Computed values

* hydroxylated monoclinic ZrO2(-111), with 4.5 bridging OH per nm², surface Zr atom (bonded to 6 O, and to N of the adsorbate; 1.2 Å below the adsorbate-free surface's top heavy atom) beside the adsorbed product of the step (O)2Zr(NMe2)2* + H2O → (O)2Zr(NMe2)(OH)* + HNMe2 (earlier: Zr(NMe2)4 binds at O-H and loses NMe2 as HNMe2, then the grafted group loses NMe2 as HNMe2 to another O-H), coverage 0.75 per nm²: r2SCAN+rVV10 (remark: the product may have lower forms) shortest bond length Zr-O 2.09 Å, longest bond length Zr-O 2.27 Å, bond length Zr-N (to the adsorbate) 2.32 Å